Q: What does hybrid DFT (HSE06) give for N on O's site next to a vacancy of In in bixbyite In2O3 (space group Ia-3)?
A: The metastable (+1/0) charge transition level above the VBM is 2.36 eV and the metastable (+1/0) charge transition level below the CBM is 0.24 eV.